Computed values

- RuGa2 [Fddd]: r²SCAN minimum swap energy ΔE_swap over pairs of unlike atoms 4.21 eV
- Cu1 Ga1 S3 Zn1 [No. 122], elements: metals: HSE minimum swap energy ΔE_swap over pairs of unlike atoms 0.31 eV
- As2 Ca2 Mn2 O1 [No. 12]: r²SCAN minimum swap energy ΔE_swap over pairs of unlike atoms 2.24 eV
- YNiAl [P-62m]: r²SCAN minimum swap energy ΔE_swap over pairs of unlike atoms 1.27 eV
- cubic antiperovskite Mg3AsN: r²SCAN minimum swap energy ΔE_swap over pairs of unlike atoms 7.41 eV
- half-Heusler YNiSb: r²SCAN (remark: another defect is cheaper) minimum swap energy ΔE_swap over pairs of unlike atoms 7.10 eV
- Ca2 Ni7 [No. 166]: r²SCAN minimum swap energy ΔE_swap over pairs of unlike atoms 2.45 eV
- GaSb-I: r²SCAN minimum swap energy ΔE_swap over pairs of unlike atoms 1.39 eV
- Nb3Co3C [Fd-3m]: r²SCAN minimum swap energy ΔE_swap over pairs of unlike atoms 1.40 eV
- Ca3LaP3 [R3c], elements: metals: r²SCAN minimum swap energy ΔE_swap over pairs of unlike atoms -0.01 eV
- Ge1 Ni8 [No. 139]: r²SCAN minimum swap energy ΔE_swap over pairs of unlike atoms 0.00 eV
- Zr2GaN [P63/mmc]: r²SCAN minimum swap energy ΔE_swap over pairs of unlike atoms 4.14 eV
- As1 K1 Zn1 [No. 194]: r²SCAN minimum swap energy ΔE_swap over pairs of unlike atoms 2.71 eV
- Cu1 K1 Se3 Zr1 [No. 63]: r²SCAN minimum swap energy ΔE_swap over pairs of unlike atoms 2.03 eV
- Ga1 Ni1 Y1 [No. 62]: r²SCAN minimum swap energy ΔE_swap over pairs of unlike atoms 0.82 eV
- Al1 Ga1 Mg1 [No. 62]: r²SCAN minimum swap energy ΔE_swap over pairs of unlike atoms 0.57 eV
- Fe7Pt6 [R-3m]: r²SCAN minimum swap energy ΔE_swap over pairs of unlike atoms 0.07 eV
- ilmenite-type MgGeO3 [No. 148], elements: metals: r²SCAN minimum swap energy ΔE_swap over pairs of unlike atoms 1.93 eV
- ScPt5Si [P4/mmm]: r²SCAN minimum swap energy ΔE_swap over pairs of unlike atoms 3.43 eV
- Se3 Te1 Zn4 [No. 160]: r²SCAN+rVV10 minimum swap energy ΔE_swap over pairs of unlike atoms 4.47 eV
- Cu2 Ga2 S3 Te1 [No. 5]: r²SCAN minimum swap energy ΔE_swap over pairs of unlike atoms 1.01 eV
- Hg1 Mg2 Se4 Zn1 [No. 121]: r²SCAN minimum swap energy ΔE_swap over pairs of unlike atoms 0.02 eV
- Co5 Ta3 [No. 63]: r²SCAN minimum swap energy ΔE_swap over pairs of unlike atoms 0.94 eV
- Fe5 Mn5 Si6 [No. 38]: r²SCAN minimum swap energy ΔE_swap over pairs of unlike atoms -0.19 eV
- L21 Ni2HfSn, elements: metals: r²SCAN minimum swap energy ΔE_swap over pairs of unlike atoms 2.79 eV
- In2 Te1 [No. 164]: r²SCAN minimum swap energy ΔE_swap over pairs of unlike atoms 0.74 eV
- chalcopyrite BeGeAs2: r²SCAN minimum swap energy ΔE_swap over pairs of unlike atoms 0.84 eV
- Al4 C4 Zr1 [No. 164]: r²SCAN minimum swap energy ΔE_swap over pairs of unlike atoms 3.08 eV
- Ba8ZrTi7O24 [I4mm]: r²SCAN minimum swap energy ΔE_swap over pairs of unlike atoms 0.00 eV
- Al5 Mn2 Ti1 [No. 139]: r²SCAN minimum swap energy ΔE_swap over pairs of unlike atoms 0.98 eV
- As3 Be2 P1 Si2 [No. 5], elements: metals: r²SCAN minimum swap energy ΔE_swap over pairs of unlike atoms 1.00 eV
- Zr2AlC MAX phase [No. 194]: r²SCAN minimum swap energy ΔE_swap over pairs of unlike atoms 3.15 eV